Within r2SCAN+rVV10, WMoO5 (space group P21/c) is found to have a magnetic moment of 0.00 μB/atom.
Within r2SCAN, Cu₅AlSi (space group C2/m) is found to have a magnetic moment of 0.00 μB/atom.
Within r2SCAN, SrCa₂BiN₃ (space group C2/m) is found to have a magnetic moment of 0.00 μB/atom.
InWO₃ (space group Pmc2₁) was studied in r2SCAN, where its magnetic moment equals 0.00 μB/atom.
La₂NbAg (space group P4/nmm) was studied in r2SCAN (remark: the magnetic order is undecided), where its magnetic moment equals 0.34 μB/atom.
LiScGeS₄ (space group Cmcm) was studied in r2SCAN+rVV10, where its magnetic moment equals 0.00 μB/atom.
Within r2SCAN, ZrMoGa₃ (space group P6₃/mmc) is found to have a magnetic moment of 0.00 μB/atom.
Within r2SCAN, Li₂NiSn (space group F4̄3m) is found to have a magnetic moment of 0.00 μB/atom.